DFT results

zircon (ZrSiO4), V_O-V_O, charge -1, spin 1/2, about C2 symmetry, nucleus: Si with 3 O at 1.68 to 1.69 Å, 3.32 Å from the atom with the most spin, mean of 2 alike; r²SCAN on HSE06 geometries (remark: this charge is never the stable one; the isotropic part lacks core polarization); ²⁹Si Fermi contact term: 39.9 MHz; b(²⁹Si) (A∥ = a + 2b): 1.64 MHz
sapphire (alumina), Si_Al-Ge_Al, charge +1, spin 1/2, about C1 symmetry, nucleus: Si with 6 O at 1.73 to 1.88 Å, part of the defect, 3.69 Å from the atom with the most spin; r²SCAN on HSE06 geometries (remark: this charge is never the stable one; the isotropic part lacks core polarization); ²⁹Si Fermi contact term: -16.9 MHz; b(²⁹Si) (A∥ = a + 2b): -0.80 MHz
4H-silicon carbide, Mg_Si-Ga_Si, 4H polytype, charge 0, spin 3/2, on the hexagonal site of Si and the quasi-cubic site of Si, about Cs symmetry, nucleus: Si with 4 C at 1.86 to 1.88 Å, 3.89 Å from the atom with the most spin, mean of 2 alike; HSE06 (remark: the isotropic part lacks core polarization); ²⁹Si Fermi contact term: 9.12 MHz; b(²⁹Si) (A∥ = a + 2b): -0.37 MHz
diamond cubic silicon, Ge_Si-Au_Si, charge +1, spin 1, about Cs symmetry, nucleus: Si with 3 Si at 2.34 to 2.36 Å and 1 Au at 2.43 Å, 2.43 Å from the atom with the most spin; PBEsol on HSE06 geometries (remark: the ground state is unsure; the isotropic part lacks core polarization); ²⁹Si Fermi contact term: -34.3 MHz; b(²⁹Si) (A∥ = a + 2b): -12.7 MHz